{"compound": "Co3Cu7", "space_group": "C2/m", "method": "OFR2", "remark": "doubtful: it includes the strain energy of another functional's geometry", "formation energy from the elements [eV per atom]": 0.16}
{"compound": "pyrite-type CoPS", "method": "WC", "cell volume per atom [Å3/atom]": 12.9}
{"compound": "CIF3", "space_group": "Cmc2_1", "system": "-0.75% biaxial strain in the (010) plane", "method": "r2SCAN+D3(BJ)", "strain-induced change in total energy [meV per atom]": 0.541, "direction-averaged in-plane stress σ_ip (positive for tension) [GPa]": -0.152}
{"compound": "Na2MgHgF6", "space_group": "R3", "method": "DFT-PBEsol", "cell volume per atom [Å3/atom]": 13.7}
{"compound": "TaCr3Al2C2", "space_group": "P3m1", "method": "DFT-HSE06", "cell volume per atom [Å3/atom]": 11.6}
{"compound": "HfPtNi2Al4", "space_group": "R3m", "method": "DFT-r2SCAN", "formation energy from the elements [eV per atom]": -0.64}
{"compound": "CdZnTe2", "space_group": "P-4m2", "system": "+3% uniaxial strain along [110]", "method": "DFT-PBEsol", "optical absorption threshold at 10 per micron [eV]": 2.130, "reflectance at 589 nm [%]": 33.49, "n(589 nm)": 3.692, "extinction coefficient k at 589 nm": 0.435, "n(193 nm)": 1.163, "extinction coefficient k at 193 nm": 2.268}
{"compound": "MnFeGe", "space_group": "Pmmn", "system": "+0.8% biaxial strain in the (001) plane", "method": "SCAN+rVV10", "net magnetization [μB/atom]": 1.75}